a free-standing (0001) film of 6 cation layers cut from layered hexagonal (P63/mmc) ZnO, indexed on a 3.4 × 3.4 × 4.4 Å cell, bare; one-shot HSE06 on r2SCAN+rVV10 orbitals and geometries (remark: not checked against measurements); specific surface energy (mean of both faces) 0.38 J m⁻²; energy relative to bulk wurtzite (P63mc) 209.5 meV per cation; energy of the crystal that it was cut from relative to the bulk wurtzite (P63mc) phase 130.2 meV per cation
polar orthorhombic (Pca21) ZrO2 with Ce on 3.12% of the cation sites, stress-free, one quasi-random Zr31CeO64 cell, single domain, axis 1 the long one and 3 along the polarization as counted from fluorite; r²SCAN (remark: not checked against measurements); elastic stiffness constant C44 85 GPa; elastic stiffness constant C55 81 GPa; elastic stiffness constant C66 118 GPa